Simulation summary

Ti2Ga2Al (P4/m), (100) surface; r²SCAN; work function 4.47 eV
epsilon-Ti2N (310) (P42/mnm, tetragonal); r²SCAN; work function 4.07 eV
samarium copper phosphide Sm4Cu5P7 (I-42m, tetragonal), (101) surface; r²SCAN; work function 3.87 eV
titanium tin nitride Ti5Sn2N3 (R-3m, rhombohedral), (01-18) surface; r²SCAN; work function 3.46 eV
HfAl2 (Fd-3m), (110) surface; r²SCAN; work function 4.35 eV
A15 Mo3Ge (210) (Pm-3n, cubic); r²SCAN; work function 4.42 eV
Zr5P2Te4 (0001) (R-3m, rhombohedral); r²SCAN+rVV10; work function 5.32 eV
Ti3C2As (10-10) (P63/mmc, hexagonal); PBEsol; work function 4.42 eV